We ran scalar-relativistic MP2 on an isolated neutral Mn–Os atom pair (lowest electronic state found, head-on collision, vs. center-of-mass energy) (remark: not checked against measurements; lacks spin-orbit coupling, which matters here; less sure, as one determinant describes the pair poorly; far from CCSD(T), as second order isn't enough) and found that its distance of closest approach (at 10 eV) is 1.413 Å. We ran HSE06 (partly with r²SCAN force constants) + T-matrix and Boltzmann transport on the point defect Al_In in bixbyite indium oxide (Ia3̄, cubic) (1 × 10²⁰ cm⁻³ neutral defects on S₆ indium sites) (remark: the same calculation in r2SCAN missed its lab check) and found that its lattice thermal conductivity at 300 K (with only the defect's mass change) is 12.3 W/(m K) and its lattice thermal conductivity at 300 K (with only the defect's force-constant change) is 12.5 W/(m K). When Al(CH3CH(CH2)CH3)(Me-amd) adsorbed on Al/Rh-terminated RhAl(110) (Me-amd: N,N'-dimethylacetamidinate) is calculated with rev-vdW-DF2, the shortest bond from adsorbate Al to surface Rh is 2.43 Å, the shortest bond from adsorbate Al to surface Al is 2.93 Å, the shortest bond from adsorbate N to surface Al is 2.20 Å, the longest Al-C bond length within the adsorbate is 2.44 Å, the longest C-C bond length within the adsorbate is 1.53 Å and the longest Al-N bond length within the adsorbate is 2.05 Å. We ran HSE06 on the point defect W_Hf in ordered Hf₀.₅Zr₀.₅O₂ (P2₁, monoclinic) (alloy with an ordered atomic arrangement) and found that its zero phonon line (hole capture at charge +1) is 3.07 eV, its relaxation energy (hole capture at charge +1) is 0.94 eV, its mean phonon energy (hole capture at charge +1) is 75 meV, its lower bound on the Huang Rhys factor (hole capture at charge +1) is 12.5, its classical barrier to nonradiative capture (hole capture at charge +1) is 1.21 eV and its emission peak if radiative (hole capture at charge +1) is 2.13 eV. We ran r²SCAN+rVV10 on methoxo(methyl)bis(methylcyclopentadienyl)hafnium adsorbed on a full inhibitor layer of bis(dimethylamino)dimethylsilane (bound by SiMe2(NMe2)2 + H* → SiC4H12N* + C2H7N; 2.1 per nm²) on amorphous SiO₂ with 4.1 OH/nm² (simulation cell cross-section 1.45 nm²) (remark: not checked against measurements; one patch of a glass that a learned potential made; the slab has a lower form) and found that its molecular adsorption energy (negative if bound) is -0.91 eV. We ran scalar-relativistic LDA on an isolated neutral Ne–Zr atom pair (lowest electronic state found, head-on collision, vs. center-of-mass energy) (remark: not checked against measurements) and found that its distance of closest approach (at 1000 eV) is 0.4662 Å and its distance of closest approach (at 3000 eV) is 0.3048 Å. When loss of S⁻ from gaseous GeS⁻ leaving a neutral Ge atom is calculated with ωB97M-V//ωB97X-D3(BJ) (remark: not checked against measurements; an atom's spin-orbit lowering may be too small), the dissociation energy at 0 K is 4.05 eV. When the gas-phase reaction ZnMe2 → ZnMe + Me is calculated with PBE0-D3(BJ), the Zn-C distance to the leaving ligand in the reactant is 1.926 Å, the total Wiberg-Mayer bond order to the leaving ligand is 0.55, the relaxed force constant of the bond that breaks is 230 N/m, the Bader charge on the leaving ligand in the reactant is -0.41 e and the electronic dissociation energy to unrelaxed fragments is 352 kJ/mol.